Calculated properties

Formula; Symmetry; Theory; Result; expt.
V2WOs (111); No. 225; r²SCAN; γ_surf 3.67 J m-2; -
Dy5Mo2O12; C2/m; r²SCAN; "density ρ 7.97 g/cm3; energy above the convex hull of competing phases -34 meV/atom"; -
LiCuGa2S4; No. 82; HSE06+D3; volume 18.5 Å^3/atom; -
Zr2Al3C4; No. 194; r2SCAN+rVV10; bulk modulus 203 GPa; Zr2Al3C4 (P63mc): bulk modulus 195 GPa (ceramic)